Hf2S3Te (space group P3m1) was studied in LDA, where its density of states within about 0.2 eV of the Fermi level equals 0.391 states/eV per atom.
Within GGA-PBEsol, HfAu2 (space group I4/mmm) (remark: without LO-TO splitting) is found to have a top optical phonon of 149 cm-1.